Calculated properties

Formula & Space group & Method & Density ρ [g/cm³] & Decomposition energy ΔE_d (compound minus competing phases) [meV per atom] & D(E_F) [per eV per atom] \\
\hline
rhombohedral Ti₂SiTe₂ & R3̄m & optB86b-vdW & 5.71 & 116 & 0.44 \\